Simulation summary

Within r2SCAN meta-GGA, trinickel diarsenide (Ni3As2) [P-4m2] is found to have a ΔE_f of -0.16 eV/atom.